DFT results

Calculations on VWO5 (Pmn21) (+2.4% biaxial strain in the (001) plane) with r2SCAN yield an a-axis length of 3.890 Å, a length of lattice vector b of 4.007 Å, a unit cell dimension c of 11.95 Å, a ρ of 5.610 g/cm³, an average distance from each atom to its closest neighbor of 1.786 Å and a shortest center-to-vertex distance in the W coordination polyhedron of 1.749 Å.